Simulation summary

With r²SCAN, we obtain for TiV2B in Cmcm (no spin) a ΔEf of -0.41 eV/atom.

Calculations on Cr2SiO4 in Fddd with r²SCAN yield a ΔEf of -2.34 eV/atom.

With r2SCAN+rVV10, we obtain for C6O2F4 in P2_1/c a ΔEf of -0.79 eV/atom.

With r2SCAN+rVV10, we obtain for AgIn3As2Te2 in P-4m2 a ΔEf of -0.33 eV/atom.

With r²SCAN, we obtain for Al2Hf5C3 in R-3m a ΔEf of -0.85 eV/atom.

Calculations on Ni8MnMg3 in R3m with r²SCAN yield a ΔEf of -0.16 eV/atom.

With r²SCAN, we obtain for TaCu2RbTe4 in Ama2 a ΔEf of -0.56 eV/atom.

Calculations on B1 LaSe with r²SCAN yield a ΔEf of -2.26 eV/atom. When it is measured, the formation enthalpy is -405 kJ/mol (cubic, 298 K).

With r2SCAN+rVV10, we obtain for AgCNO in Cmcm a ΔEf of 0.37 eV/atom.

With r²SCAN, we obtain for NiCuSe2 in P3m1 a ΔEf of -0.20 eV/atom.

Calculations on Ti4ScN6 in Cmcm with r²SCAN yield a ΔEf of -1.85 eV/atom.

Calculations on IrBa3O5 in Immm with r²SCAN yield a ΔEf of -2.27 eV/atom.

With r2SCAN+rVV10, we obtain for CdCuAgSiTe4 in I-4 a ΔEf of -0.19 eV/atom.

Calculations on NbSeS in P-3m1 with r2SCAN+D4 yield a ΔEf of -1.12 eV/atom.

With r²SCAN, we obtain for NbRuO4 in C2/m (no spin) a ΔEf of -2.04 eV/atom.

With r2SCAN+rVV10, we obtain for Ge4Sb2Te7 in R-3m a ΔEf of -0.06 eV/atom. In experiments on it, the formation enthalpy is -134.9 kJ/mol (layered tetradymite-like, 298 K, silver-saturated, extrapolated from 455-505 K, EMF of galvanic cells).

With HSE06, we obtain for Li4P2O7 in P-1 a ΔEf of -2.47 eV/atom.

With r2SCAN+rVV10, we obtain for V3WO20As4 in P2 a ΔEf of -1.88 eV/atom.

Calculations on Bi4Ge5IrO18 in Pm with r²SCAN yield a ΔEf of -1.44 eV/atom.

Calculations on Cr47ZrC48 in P-62m with r²SCAN yield a ΔEf of 0.10 eV/atom.

Calculations on SmCsSiS4 in P2_12_12_1 with r2SCAN+rVV10 yield a ΔEf of -1.70 eV/atom.

Calculations on CaBa2O3 in P-3m1 with r²SCAN yield a ΔEf of -2.82 eV/atom.

Calculations on Mn3Nb2Si in P6_3/mmc with r²SCAN yield a ΔEf of -0.31 eV/atom.

Calculations on 9R-RuBaO3 in R-3m with r²SCAN yield a ΔEf of -2.04 eV/atom.